Simulation summary

With LDA, we obtain for a nanosheet of Hf₂SSe₃ (Pm, #6) (2 layers) an electron affinity (EA) of 5.35 eV.